Computed values

With ωB97M-V/SMD//B3LYP-D4 with no outer waters, we obtain for [NiF₄(H₂O)₂]⁻(aq) (octahedral, doublet) a q_IAO(Ni) of 1.70 e, an average F ligand charge (IAO) of -0.72 e, a mean IAO partial charge on the H₂O ligands of 0.09 e, a net atomic charge of the most positive H from IAO population analysis of 0.427 e and an integrated spin density on Ni of 0.94.
With ωB97M-V/SMD//B3LYP-D4 with no outer waters, we obtain for the [Ni(C₆H₁₈N₄)(H₂O)₂]²⁺ complex in water (octahedral, triplet, ligand bound by 4 amine N; ligand, in any protonation state: triethylenetetramine) a q_IAO(Ni) of 1.30 e, an intrinsic atomic orbital charge on the triethylenetetramine ligand of 0.54 e, a mean IAO partial charge on the H₂O ligands of 0.08 e, a net atomic charge of the most positive H from IAO population analysis of 0.429 e and an integrated spin density on Ni of 1.70.